{"compound": "HfTiGe₂Te₈", "space_group": "#8", "system": "2D sheet, 1 layer", "method": "rVV10", "CBM depth below vacuum [eV]": 4.34}